Computed values

When tetragonal CuZnAl4 in I422 is calculated with PBE+D3(BJ), the D(E) averaged from about 0.2 eV below to about 0.2 eV above EF is 0.277 states/eV per atom.

When a sheet of orthorhombic PbBr2 in Cmce (2-layer stack) is calculated with r²SCAN+rVV10, the EA is 4.15 eV.

We ran DFT-PBEsol on a (001) film of CsI (about 8 Å thick, with rubidium in place of the outermost cesium) and found that its EA is 1.82 eV.

When rhombohedral TiSi4C5 in R3m is calculated with GFN1-xTB (tight binding), the theoretical band gap is 0.48 eV.

We ran DFT-PBE on a (010) film of Ga2AlP3 (approximately 12 Å thick, {110} in cubic notation, with nitrogen replacing the outermost phosphorus) and found that its EA is 4.93 eV.

In experiments on bulk AgCl (rock salt, Fm-3m), the band gap is 3.25 eV (indirect). We ran DFT (LDA) on the (001) facet of chlorargyrite (AgCl) (film thickness 16.3 Å) and found that its theoretical band gap is 0.72 eV.

As measured, undoped ZnO (zinc blende, F-43m) has a band gap of 3.27 eV. We ran WC on a sulfur-on-oxygen substitution in cubic ZnO in F-43m (on 1 of 16 sublattice sites) and found that its theoretical largest energy gap near the Fermi level is 0.504 eV and its theoretical ε(lowest unoccupied) − ε(highest occupied) is 0.504 eV.

We ran DFT (r2SCAN) on orthorhombic ZrGeO4 in Cmmm and found that its minimum optical phonon frequency ω_min at the Γ point (imaginary modes negative) is 131.8 1/cm.

When orthorhombic PtPdSi2 in Pmn2_1 is calculated with SevenNet-0 (machine-learned potential), the minimum optical phonon frequency ω_min at the Γ point (imaginary modes negative) is 42.60 1/cm.

We ran DFT-PBE on a (111) film of TiH2 (about 10 Å thick, with chlorine in place of the outermost hydrogen) and found that its vertical distance between the top and bottom atoms is 11.18 Å and its minimum distance d_min from a substitution site to any atom in the rest of the slab is 2.435 Å.

When neutral mercury on the cadmium site (site 2 of 4) in trigonal Cd4Hg2S3Se3 in P3m1 (36-atom simulation cell, with respect to the elemental phases) is calculated with SevenNet-l3i5+D3(BJ) (machine-learned potential), the formation enthalpy is 0.83 eV.

In the lab, ZnSe (F-43m) shows a surface energy of 0.6 J/m² ((110) face, fracture energy, fracture experiments). When the (10-10) facet of wurtzite ZnSe in P6_3mc (film thickness 3.5 Å) is calculated with PET-OMat-S (machine-learned potential), the E_surf is 0.22 J/m².

When In2Al2S3Se in Pm is calculated with DFT-PBEsol (remark: doubtful), the electron effective mass is 0.39 mₑ.

We ran DFT-PBE on trigonal Na3Ta2NbO9 in P-3m1 and found that its heat of formation is -2.61 eV/atom.

When the (001) facet of orthorhombic TaNb2Al9 in Immm (film thickness 5.7 Å) is calculated with WC, the D(E) averaged from about 0.2 eV below to about 0.2 eV above EF is 0.671 states/eV per atom.

When a (10-10) film of CsY (≈8-Å-thick layer) is calculated with DFT (LDA), the D(E) averaged from about 0.2 eV below to about 0.2 eV above EF is 1.760 states/eV per atom.